crystal; space group; case; method; remark; result
Ag2Al3; R-3m; (10-11) surface, 7.6 Å film; LDA; -; work function 4.31 eV
orthorhombic RuB2; -; Ru-site Ca, 1 in 8; TM; doubtful: it includes the strain energy of another functional's geometry; substitution energy E_sub 4.57 eV
Mg5Ga4Al4; P-1, #2; neutral Mg vacancy defect (4-fold site), 26-atom cell; v2-sregTM; -; electronic density of states near the Fermi level (within about 0.4 eV) 0.426 states/eV per atom
Sc6InS4; P2_1/m, #11; neutral interstitial Sc, 44-atom cell; LDA; -; electronic density of states near the Fermi level (within about 0.4 eV) 0.630 states/eV per atom
In2Ga2S3Se3; R3; -; PBEsol; -; "Hill shear modulus 18.31 GPa; aggregate Young's modulus Y (VRH) 50.70 GPa; elastic modulus C11 116.0 GPa; elastic modulus C12 73.17 GPa; elastic modulus C13 44.58 GPa"
In5S8; I-4m2, #119; In-site Cd (4-fold site), 1 in 10; PBEsol; -; substitution energy E_sub 1.02 eV
Cs2KCrBr6; Fm-3m, #225; (1 1 0) surface, 15.7 Å film; PBEsol; -; maximum local spin moment 2.847 μ_B
Cu2InGaTe4; I-42m, #121; Ga-site Si, 1 in 4; SOGGA; doubtful: it includes the strain energy of another functional's geometry; substitution energy E_sub 1.31 eV
ScTi2N2; Immm, #71; -; r²SCAN; -; heat of formation -1.73 eV/atom
Ga5Al2As7; Imm2; Ge substituting for Ga (site 3 of 3), 1 in 10; r²SCAN; -; "theoretical largest gap near EF 0.814 eV; theoretical E_LUMO − E_HOMO 0.000 eV"
Mg2NdSi2; P4/mmm, #123; -; SOGGA; -; "electronic density of states near the Fermi level (within about 0.4 eV) 1.437 states/eV per atom; spin polarisation near the Fermi level 78.13 %; maximum local spin moment 3.061 μ_B"
LaBiO2Te; P2_1/m, #11; -; SevenNet-0 (machine-learned potential); -; "Hill shear modulus 22.58 GPa; aggregate Young's modulus Y (VRH) 60.03 GPa; highest Gamma-point phonon wavenumber of the calculated cell 388.2 cm⁻¹; VRH Poisson's ratio 0.329; longitudinal acoustic velocity (polycrystalline average) 3.500 km/s; polycrystalline shear wave velocity 1.765 km/s"